{"formula": "ZnO", "case": "boron interstitial, charge state +3, free-carrier scattering neglected, defect concentration 1 × 10²⁰ cm⁻³, directionally averaged", "xc": "HSE06 (partly with r2SCAN force constants) + T-matrix and Boltzmann transport", "remark": "the same calculation in r2SCAN missed its lab check on dopants that give free carriers; the defect's scattering is probably a little low; rough, as an atom is too loosely held to be harmonic", "κ_lat(200 K) [W/(m·K)]": 22.9, "κ_lat(400 K) [W/(m·K)]": 15.0, "κ_lat(600 K) [W/(m·K)]": 11.2}
{"formula": "InN", "case": "carbon replacing nitrogen, charge q = 0, spin moment 1 μB, n_def = 1×10²⁰ cm⁻³, orientationally averaged", "xc": "r2SCAN + T-matrix and Boltzmann transport", "remark": "this method missed its lab check; leaves out scattering by the defect's spin or reorientation; rough, as its electronic state depends on the k-points; sensitive to a small gap between the defect's levels", "κ_lat(200 K) [W/(m·K)]": 75.1, "κ_lat(400 K) [W/(m·K)]": 45.2, "κ_lat(600 K) [W/(m·K)]": 32.0}